Calculated properties

| Compound | Symmetry | Case | Method | Remark | Formation energy [eV] |
|---|---|---|---|---|---|
| tetragonal CrIr$_{2}$Zn | No. 123 | neutral zinc-on-chromium antisite defect ($\mathrm{Zn_{Cr}}$), supercell size: 32 atoms, reference: pure elements | r²SCAN | - | 0.67 |
| orthorhombic TiTaRuCo$_{5}$ | No. 25 | neutral cobalt vacancy ($\mathrm{V_{Co}}$) (site 5 of 5), supercell size: 32 atoms, reference: pure elements | r²SCAN | doubtful: the cells may be in different spin or electronic states, so their differences needn't come from the stated change | -0.06 |
| monoclinic Ni$_{4}$AuAgIn$_{6}$ | No. 10 | neutral gold-on-indium antisite defect ($\mathrm{Au_{In}}$) (next to 1 Ag, 1 Au, 3 In and 4 Ni), supercell size: 36 atoms, reference: pure elements | HSE | doubtful: it includes the strain energy of another functional's geometry | 0.67 |
| WTiSn2S8 | C2/m | neutral S-on-Sn antisite, 24-atom cell, from the pure elements | GGA-PBEsol | doubtful: the cell's symmetry or starting geometry may have kept it from a lower structure | 1.96 |
| Zr2TiSn2Se10 | P3m1 | neutral Ti-on-Zr antisite (site 2 of 2), 45-atom cell, from the pure elements | MACE-MPA-0+D3(BJ) (machine-learned potential) | - | 0.90 |
| trigonal Zr$_{6}$AuSn$_{2}$ | No. 157 | neutral tin self-interstitial ($\mathrm{Sn_{i}}$), supercell size: 27 atoms, reference: pure elements | rev-vdW-DF2 | doubtful: it includes the strain energy of another functional's geometry | 2.32 |
| Pd6Ga8Al | R-3 | neutral Ga vacancy (6-fold site), 30-atom cell, from the pure elements | PET-MAD-S 1.6 (machine-learned potential) | - | 1.48 |
| triclinic MgBi$_{4}$O$_{8}$ | No. 2 | neutral bismuth vacancy ($\mathrm{V_{Bi}}$) (site 2 of 3), supercell size: 26 atoms, reference: pure elements | vdW-DF-cx | doubtful: it includes the strain energy of another functional's geometry | 6.04 |
| trigonal Sc$_{6}$RuP$_{2}$ | No. 157 | neutral ruthenium-on-phosphorus antisite defect ($\mathrm{Ru_{P}}$), supercell size: 27 atoms, reference: pure elements | GGA-PBEsol | - | 2.48 |
| tetragonal ordered LaNi$_{2}$Ge$_{0.5}$Si$_{1.5}$ | No. 115 | neutral silicon vacancy ($\mathrm{V_{Si}}$) (4-fold site), supercell size: 30 atoms, reference: pure elements | MACE-MPA-0 (machine-learned potential) | - | 1.75 |
| tetragonal TiIrAl$_{5}$ | No. 123 | neutral titanium-on-aluminum antisite defect ($\mathrm{Ti_{Al}}$) (11-fold site), supercell size: 28 atoms, reference: pure elements | GGA-PBEsol | - | 0.18 |
| tetragonal RuCu$_{2}$Al$_{3}$ | No. 123 | neutral aluminum vacancy ($\mathrm{V_{Al}}$) (8-fold site), supercell size: 24 atoms, reference: pure elements | r²SCAN | - | 1.52 |
| monoclinic Sb$_{2}$SeTe$_{2}$ | No. 11 | neutral antimony vacancy ($\mathrm{V_{Sb}}$) (next to 1 Se and 5 Te), supercell size: 40 atoms, reference: pure elements | DFT-LDA | doubtful | 1.26 |
| tetragonal LaNb$_{2}$Al$_{4}$ | No. 139 | neutral niobium vacancy ($\mathrm{V_{Nb}}$), supercell size: 28 atoms, reference: pure elements | HSE | doubtful: it includes the strain energy of another functional's geometry | 2.59 |
| monoclinic LiCrP$_{2}$O$_{7}$ (lithium chromium diphosphate) | No. 4 | neutral oxygen vacancy ($\mathrm{V_{O}}$) (site 1 of 7), supercell size: 44 atoms, reference: pure elements | r2SCAN+rVV10 | doubtful: it includes the strain energy of another functional's geometry | 4.73 |
| YZnPS | - | neutral zinc vacancy ($\mathrm{V_{Zn}}$) in a sheet, supercell size: 32 atoms, reference: pure elements | DFT-LDA | doubtful: it includes the strain energy of another functional's geometry | 1.92 |
| monoclinic Y$_{6}$Ge$_{3}$Se$_{2}$Te | No. 12 | neutral yttrium vacancy ($\mathrm{V_{Y}}$) (next to 3 Ge, 2 Se and 1 Te), supercell size: 36 atoms, reference: pure elements | HSE | doubtful: it includes the strain energy of another functional's geometry | 5.12 |
| SnSi11 | P31m | neutral H interstitial, 36-atom cell, Si-rich | GGA-PBEsol | doubtful | 1.16 |
| tetragonal La$_{2}$Pd$_{4}$InGe$_{3}$ | No. 115 | neutral palladium-on-germanium antisite defect ($\mathrm{Pd_{Ge}}$) (4-fold site), supercell size: 30 atoms, reference: pure elements | r²SCAN | - | 0.25 |
| Ge3SSeTe | P1 | V_S (q = 0) center (site 1 of 2), vs. pure elements, 36 atoms/cell | r²SCAN | - | 1.86 |
| orthorhombic K$_{2}$PdS$_{2}$ | No. 36 | neutral sulfur vacancy ($\mathrm{V_{S}}$) (site 1 of 2), supercell size: 30 atoms, reference: pure elements | LAK | doubtful: it includes the strain energy of another functional's geometry | 2.63 |
| monoclinic La$_{3}$Pt$_{2}$Si$_{4}$ | No. 12 | neutral platinum vacancy ($\mathrm{V_{Pt}}$), supercell size: 27 atoms, reference: pure elements | GGA-PBEsol | - | 2.98 |
| tetragonal ScNb$_{2}$Si$_{2}$ | No. 127 | neutral niobium vacancy ($\mathrm{V_{Nb}}$), supercell size: 30 atoms, reference: pure elements | r2SCAN+D3(BJ)+SOC | - | 4.00 |
| tetragonal Ti$_{2}$TaSb | No. 131 | neutral tantalum-on-antimony antisite defect ($\mathrm{Ta_{Sb}}$), supercell size: 32 atoms, reference: pure elements | PET-MAD-S 1.6 (machine-learned potential) | - | 1.33 |
| In3GaSe2S2 | Pm | neutral Ga-on-In antisite (next to 1 In, 1 S and 2 Se), 32-atom cell, from the pure elements | r2SCAN+D3(BJ) | - | -0.08 |
| trigonal GaB$_{2}$NAs$_{2}$ | No. 156 | neutral boron vacancy ($\mathrm{V_{B}}$) (next to 1 N), supercell size: 54 atoms, reference: pure elements | GGA-PBEsol | doubtful | 2.06 |
| tetragonal Pt$_{5}$AlSn | No. 123 | neutral tin-on-platinum antisite defect ($\mathrm{Sn_{Pt}}$) (12-fold site), supercell size: 28 atoms, reference: pure elements | PET-OMat-S (machine-learned potential) | - | 0.39 |
| monoclinic Nb$_{3}$MoCo$_{8}$ | No. 8 | neutral niobium-on-cobalt antisite defect ($\mathrm{Nb_{Co}}$) (site 6 of 6), supercell size: 36 atoms, reference: pure elements | SOGGA | doubtful: it includes the strain energy of another functional's geometry | 0.26 |
| cubic HfTaFe$_{4}$ | No. 216 | neutral tantalum vacancy ($\mathrm{V_{Ta}}$), supercell size: 24 atoms, reference: pure elements | SevenNet-l3i5 (machine-learned potential) | - | 2.19 |
| triclinic In$_{4}$Ga$_{2}$PAs$_{5}$ | No. 1 | neutral indium vacancy ($\mathrm{V_{In}}$) (site 2 of 4), supercell size: 36 atoms, reference: pure elements | GGA-PBEsol | - | 3.41 |
| SrCa2Ag9 | C2/m | neutral Ca-on-Ag antisite (site 1 of 3), 36-atom cell, from the pure elements | r²SCAN | - | 0.94 |
| rhombohedral BaPdZnAl | No. 160 | neutral palladium-on-zinc antisite defect ($\mathrm{Pd_{Zn}}$), supercell size: 32 atoms, reference: pure elements | HSE | doubtful: it includes the strain energy of another functional's geometry | -0.82 |